Simulation summary

Crystal  Symmetry  Case  Theory  Result
Cd₅ZnSe₆ (cadmium zinc selenide)  P31m, trigonal  -  r2SCAN meta-GGA  lattice constant a 7.417 Å; lattice constant c 6.999 Å; density 5.484 g/cm³; mean distance to the nearest neighbour 2.572 Å; shortest distance between two atoms 2.466 Å
Ca₃UO₆ (calcium uranium oxide)  R3̄, rhombohedral  cadmium incorporated on the calcium sublattice, 1 in 12  DFT (PBEsol)  lattice constant a 9.554 Å; lattice constant c 11.34 Å; mean distance from the doped site to its 6 nearest neighbours 2.370 Å; change in volume per atom -0.281 %
1T-PtS₂  -  titanium incorporated on the platinum sublattice, 1 in 9  r²SCAN+D3(BJ)  lattice constant a 3.515 Å; lattice constant c 5.377 Å; mean distance from the doped site to its 6 nearest neighbours 2.443 Å; change in volume per atom 2.187 %
intermetallic Ti₃Mn₈Ga  P3m1, trigonal  magnesium incorporated on the titanium sublattice (next to 12 Mn and 4 Ti), 1 in 9  r2SCAN meta-GGA  lattice constant a 4.682 Å; lattice constant c 7.715 Å; mean distance from the doped site to its 16 nearest neighbours 2.788 Å; change in volume per atom 0.182 %
Mo2GaC MAX phase  P63/mmc  Ag substituting for Mo, 25% Ag  r2SCAN meta-GGA  lattice constant a 3.041 Å; lattice constant c 13.67 Å; mean distance from the doped site to its 3 nearest neighbours 2.518 Å; change in volume per atom 3.389 %
MgFePO5  P1  -  r2SCAN meta-GGA  lattice constant a 5.317 Å; lattice constant b 5.317 Å; lattice constant c 6.850 Å
intermetallic Au₂Ag₃  I4/mmm, tetragonal  zinc incorporated on the silver sublattice (next to 4 Ag and 8 Au), 1 in 15  r2SCAN meta-GGA  lattice constant a 2.899 Å; lattice constant c 20.48 Å; mean distance from the doped site to its 12 nearest neighbours 2.865 Å; change in volume per atom -0.673 %
CaIn2TiO6  R3  -  r2SCAN meta-GGA  lattice constant a 5.449 Å; lattice constant c 14.53 Å
TlSe-type InGaTe2  I4/mcm  -  r2SCAN meta-GGA  lattice constant a 8.546 Å; lattice constant c 6.785 Å
intermetallic La₄Zn₂In  R3̄m, rhombohedral  -  r2SCAN meta-GGA  lattice constant a 5.313 Å; lattice constant c 25.64 Å; density 6.369 g/cm³; mean distance to the nearest neighbour 3.168 Å; shortest distance between two atoms 3.136 Å
VNi₃Se₄ (vanadium nickel selenide)  P4̄3m, cubic  chromium incorporated on the vanadium sublattice, 1 in 4  r2SCAN meta-GGA  lattice constant a 5.408 Å; mean distance from the doped site to its 4 nearest neighbours 2.319 Å
intermetallic MgPd₉Zn₂  P4/mmm, tetragonal  -  r2SCAN meta-GGA  lattice constant a 3.896 Å; lattice constant c 11.65 Å
Sr2Bi2O7  Imma  Y substituting for Sr (site 1 of 2), 1 in 8  r2SCAN meta-GGA  lattice constant a 7.785 Å; lattice constant b 10.85 Å; lattice constant c 7.859 Å; mean distance from the doped site to its 8 nearest neighbours 2.494 Å; change in volume per atom -0.412 %
ZrTiAs₂ (zirconium titanium arsenide)  R3m, rhombohedral  -  r2SCAN meta-GGA  lattice constant a 3.707 Å; lattice constant c 19.15 Å
SnTe2  R-3m  -  rev-vdW-DF2  lattice constant a 4.289 Å; lattice constant c 35.71 Å; density 6.547 g/cm³; mean distance to the nearest neighbour 3.038 Å; mean spacing of the layers 11.90 Å
Ga₂In₃As₄Sb  R3m, rhombohedral  germanium incorporated on the gallium sublattice (site 2 of 2), 1 in 8  r2SCAN meta-GGA  lattice constant a 4.281 Å; lattice constant c 52.26 Å; mean distance from the doped site to its 4 nearest neighbours 2.570 Å; change in volume per atom 0.607 %